Crystal; System; Method; Remark; Result
isolated slab with 6 metal-atom layers built from bulk P42/nmc HfO2 in the (101) orientation; indexed on a 3.6 × 3.6 × 5.2 Å cell, with 2 H2O taken up on each face, doped with 2 Gd for Hf and 1 O vacancy per 45 Å² cell, dopants in the second cation layer at the face with the lower vacuum level before doping; PBEsol on r2SCAN+rVV10 geometries; not checked against measurements; solution energy (taking up bixbyite Gd2O3 and giving off monoclinic HfO2) -0.433 eV per Gd
a single Ga adatom on monolayer 1T-PtSe2; -; rev-vdW-DF2; the same calculation in r2SCAN+rVV10 missed its lab check on barriers; hopping diffusion barrier in the easiest direction 0.201 eV